LAK on r²SCAN geometries run on amorphous Ga-Zn mixed oxide with a molar Ga-to-Zn ratio of 5:1, Ga atom (bonded to 4 O; 3.71 Å from the defect) at an O vacancy holding one H (charge +1; as H on metal; the missing O was bonded to 3 Ga; nearest metals Ga at 1.8 Å, Ga at 2.1 Å, Ga at 2.9 Å, Ga at 3.1 Å and Ga at 3.7 Å) (remark: such values missed their lab check; a learned potential made the glass; includes a lasting rearrangement of the glass) finished: quadrupole interaction constant C_Q of the ⁷¹Ga nucleus = -9.0 MHz
r2SCAN run on amorphous In-Zn oxide (In:Zn = 5:1), O atom (bonded to 3 In; 3.42 Å from the defect) at an O vacancy holding two H (charge 0; as two H on metals; the missing O was bonded to 3 In; nearest metals In at 1.8 Å, In at 2.2 Å, In at 2.3 Å, In at 3.1 Å and In at 3.3 Å) (remark: such values missed their lab check; a learned potential made the glass; includes a lasting rearrangement of the glass) finished: ¹⁷O NMR quadrupolar coupling parameter C_Q = 5.00 MHz, quadrupolar asymmetry parameter ηQ = 0.38
r2SCAN run on amorphous Ga-Zn mixed oxide with a molar Ga-to-Zn ratio of 1:1, O atom (bonded to 2 Ga and 2 Zn; 2.77 Å from the defect) at an O vacancy holding one H (charge +1; as H on metal; the missing O was bonded to 1 Ga and 3 Zn; nearest metals Zn at 2.0 Å, Zn at 2.0 Å, Ga at 2.1 Å, Zn at 2.1 Å and Ga at 3.2 Å) (remark: not checked against measurements; a learned potential made the glass; without the cell's charged background, about 0.2 eV higher per unit of positive charge; with the core hole its sign may differ) finished: O 1s binding energy shift in the initial-state approximation, relative to the O mean in the pristine film = 0.34 eV, initial-state O 1s core-level shift (CLS) from the same atom's binding energy in the pristine structure = -0.12 eV
PBEsol on HSE06 geometries run on gallium nitride, Sc_Ga-N_i complex, charge +1, spin 1, about Cs symmetry, nucleus: N with 4 Ga at 1.90 to 1.96 Å, 2.82 Å from the atom with the most spin, mean of 2 alike (remark: the sign means little, as η is near 1) finished: ¹⁴N nuclear quadrupole coupling constant = -0.52 MHz
r2SCAN run on α-Ga2O3 (R-3c) containing 2.6×10²¹ cm⁻³ substitutional W on Ga sites (6.25% site fraction), neutral dopants in a periodic supercell, undoped r2SCAN lattice parameters, without SOC (remark: not checked against measurements) finished: net magnetisation per impurity atom = 3 μ_B, local magnetic moment of W = 2.27 μ_B, moment carried by the atoms neighbouring tungsten = 0.14 μ_B
r2SCAN run on zircon-type hafnium silicate, N_i (remark: this charge state isn't settled) finished: Q_Bader(N), q = +5 = 0.98 e, Q_Bader(N), q = +4 = 0.73 e, Q_Bader(N), q = +3 = 0.55 e, Q_Bader(N), q = 0 = -0.80 e, Q_Bader(N), q = -1 = -1.21 e, Q_Bader(N), q = -3 = -2.05 e
LAK on r²SCAN geometries run on amorphous In-Ga oxide (In:Ga = 3:1), Ga atom (bonded to 5 O at 1.86 to 2.11 Å), defect-free, quenched sample 5 (remark: such values missed their lab check; a learned potential made the glass) finished: quadrupole interaction constant C_Q of the ⁷¹Ga nucleus = -12.3 MHz
optB86b-vdW run on 1L-GaSe on polar 1L-In2Te3 (α-In2Se3 type), cells: 2×2 on √3×√3, twist: 30°, polar layer: strained to match, dipole away from GaSe, sixfold side at the interface (remark: not checked against measurements; sensitive to the choice of valence shells) finished: interlayer binding energy Eb = 15.64 meV/Å², vertical separation between the closest atomic planes of neighboring layers = 3.500 Å
HISS run on cubic Y2O3 (Ia-3), Si on Y's site, on the Y site with 6 O neighbours at a mean 2.28 Å, net spin 1 μB at charge 0 and 0 μB at charge -1, in a metastable form at charge 0 (remark: it has rearranged away from the named sites; one charge is never the lowest (negative U); this method missed its lab check) finished: (0/1-) level relative to the valence band maximum = 4.45 eV, (0/1-) level's depth below the conduction band minimum = 1.97 eV
r²SCAN+rVV10 run on clean GaAs(110), reaction H2 → H* + H* (dissociative adsorption), cell cross-section 1.35 nm² parallel to the surface (remark: this method missed its lab check on barriers) finished: Ea from the adsorbed state = 1.28 eV, apparent activation energy (TS relative to the separated reactants) = 1.20 eV, backward reaction barrier = 0.83 eV, maximum uphill energy along the reaction pathway, from any state to any later one = 1.28 eV
r²SCAN ΔSCF run on amorphous Ga-Zn mixed oxide with a molar Ga-to-Zn ratio of 1:5, Zn atom (neighbours O at 1.91, 1.95 and 2.02 Å; H at 1.78 Å; nearest metal Zn at 2.95 Å; 1.78 Å from the defect) at an O vacancy holding two H (charge 0; as two H on metals; the missing O was bonded to 4 Zn; nearest metals Zn at 1.6 Å, Zn at 2.1 Å, Zn at 2.1 Å, Zn at 2.7 Å and Zn at 3.5 Å) (remark: not checked against measurements; a learned potential made the glass; includes a lasting rearrangement of the glass) finished: Zn 2p binding energy relative to the average for zinc in the defect-free film = 0.28 eV
HSE06 ΔSCF on r²SCAN+rVV10 geometries run on OH- and NH-covered beta-phase Si3N4(0001) (6.0 and 6.0 per nm², respectively), C atom (in C16H40N4Ta, which has no bond to the surface; bonded to 2 H, N and C; one of 6 alike) of reacted Ta(NtBu)(NEt2)3 (turned into C16H40N4Ta (with H from the slab, with no bond to the surface)), 0.67 nm⁻² coverage (remark: not checked against measurements; the surface is metastable, as it has a lower form; other products may be lower) finished: core-level C 1s binding-energy shift (relative to C bonded to 2 H, N and C in gaseous Ta(NtBu)(NEt2)3, a mean over 6 such atoms) = 0.82 eV
r²SCAN + T-matrix and Boltzmann transport run on α-gallium oxide (R-3c), Mg_Ga, charge state +1, free-carrier scattering neglected, defect concentration 1 × 10²⁰ cm⁻³ (remark: this method missed its lab check on dopants that give free carriers; the defect's scattering is probably a little low) finished: ⟨τph-def⁻¹⟩ at 1.5 THz = 2.1 ns⁻¹, ⟨τph-def⁻¹⟩ at 2 THz = 6.6 ns⁻¹, ⟨τph-def⁻¹⟩ at 3 THz = 40 ns⁻¹, ⟨τph-def⁻¹⟩ at 4 THz = 91 ns⁻¹, ⟨τph-def⁻¹⟩ at 6 THz = 95 ns⁻¹, ⟨τph-def⁻¹⟩ at 8 THz = 150 ns⁻¹
LAK on r²SCAN geometries run on melt-quenched amorphous InGaZnO4 (quench rate 3 K/ps), O atom (bonded to 1 In and 2 Ga; 3.63 Å from the defect) at an O vacancy holding one H (charge -1; as H on metal; the missing O was bonded to 1 In, 1 Ga and 1 Zn; nearest metals Ga at 1.6 Å, In at 1.9 Å, Zn at 1.9 Å, Ga at 3.2 Å and In at 3.5 Å) (remark: such values missed their lab check; a learned potential made the glass; metals trap two of the electrons, and in HSE06 such forms are almost never as stable as charge +1; includes a lasting rearrangement of the glass) finished: ¹⁷O NMR quadrupolar coupling parameter C_Q = 5.47 MHz
ωB97M-V/C-PCM//B3LYP-D4 with no outer waters and a literature proton hydration energy run on the aqueous half-reaction [VOF(H2O)4]⁺ + e⁻ ⇌ [VF(OH)2(H2O)3] (remark: the same calculation in ωB97M-V/SMD missed its lab check) finished: E°_red (vs. SHE) = 0.45 V
r²SCAN ΔSCF on r²SCAN+rVV10 geometries run on adsorbate-free In2O3(111) in the bixbyite structure, Hf atom (in Cl3Hf; bonded to 3 Cl, and to 3 O of the surface) of reacted HfCl4 (split into Cl3Hf (on In and O) and Cl (on In)), 0.56 nm⁻² coverage (remark: not checked against measurements; other products may be lower; less sure for a transition metal in a compound) finished: Hf 4f7/2 core-level shift with respect to Hf bound to 4 Cl atoms in gaseous HfCl4 = -2.10 eV, ΔBE_initial(Hf 4f7/2) vs. Hf bonded to 4 Cl in HfCl4(g) = -0.83 eV, final-state relaxation contribution to the Hf 4f7/2 chemical shift from hafnium bonded to 4 chlorine atoms in the free HfCl4 molecule = -1.27 eV